cubic Fe3MnBa4O12 (space group Im-3) by DFT-PBE -> magnetization M 0.45 Bohr magnetons per atom
monoclinic Y2TeSe2 (space group C2/m) by DFT-HSE06 -> magnetization M 0.00 Bohr magnetons per atom
hexagonal Ta3FeS6 (space group P6_322) by DFT-PBE -> magnetization M 0.00 Bohr magnetons per atom
IrO2F2 (space group P21/c) by r2SCAN+rVV10 -> magnetization M 0.00 Bohr magnetons per atom
trigonal WNbSc2CN3 (space group P3m1) by DFT-r2SCAN -> magnetization M 0.00 Bohr magnetons per atom
GeP2 (space group C2/m) by DFT-r2SCAN -> magnetization M 0.00 Bohr magnetons per atom
monoclinic Co2Tl5Cl10 (space group P2) by r2SCAN+U -> magnetization M 0.29 Bohr magnetons per atom
RbMn2PO (space group I4mm) by r2SCAN+rVV10 -> magnetization M 0.00 Bohr magnetons per atom
monoclinic Al5Fe4Nb (space group C2/m) by DFT-PBEsol (remark: the magnetic order is undecided) -> magnetization M 0.00 Bohr magnetons per atom
Hf8Fe4B (space group Fd-3m) by DFT-r2SCAN -> magnetization M 0.00 Bohr magnetons per atom
hexagonal BiSnCs (space group P6_3mc) by DFT-HSE06 -> magnetization M 0.00 Bohr magnetons per atom
cubic Fe3Li4O8 (space group P4_332) by r2SCAN+U -> magnetization M 0.00 Bohr magnetons per atom
monoclinic InFeNa2O4 (space group P2/m) by r2SCAN+U -> magnetization M 0.00 Bohr magnetons per atom
tetragonal RuLaNH2 (space group P4/mmm) by DFT-r2SCAN -> magnetization M 0.00 Bohr magnetons per atom
ilmenite MnCoO3 by DFT-r2SCAN -> magnetization M 0.00 Bohr magnetons per atom [lab value: saturation moment per atom = 0.144 μB (ilmenite, extrapolated to 0 K and infinite field)]
rock-salt MnO by DFT-r2SCAN -> magnetization M 0.00 Bohr magnetons per atom
Mg2ZnN2 (space group P-3m1) by r2SCANh -> magnetization M 0.00 Bohr magnetons per atom
monoclinic UBaRa2O6 (space group P2_1/c) by DFT-PBEsol -> magnetization M 0.00 Bohr magnetons per atom
chalcopyrite GaCuS2 by DFT-HSE06 -> magnetization M 0.00 Bohr magnetons per atom
Mg(OH)2 (space group Cm) by r2SCAN+rVV10 -> magnetization M 0.00 Bohr magnetons per atom
hexagonal Hg6La2Sr (space group P6/mmm) by DFT-r2SCAN -> magnetization M 0.00 Bohr magnetons per atom
monoclinic Be5Ni4Ti3 (space group C2/m) by DFT-r2SCAN -> magnetization M 0.13 Bohr magnetons per atom
orthorhombic MgKN (space group Cmce) by DFT-r2SCAN -> magnetization M 0.00 Bohr magnetons per atom
Na2ThN2 (space group P-3m1) by DFT-r2SCAN -> magnetization M 0.00 Bohr magnetons per atom